First-principles data

In2Ga2Se3Te [Cm] was studied in r2SCAN+D3(BJ), where its lowest zone-center optical phonon frequency (negative if imaginary) equals 44.18 cm^-1. Mg4YSc3Ir2 [Amm2, no. 38] ((010) in-plane biaxial strain of -2.25%) was studied in HSE, where its calculated VBM–CBM gap equals 0.0 eV.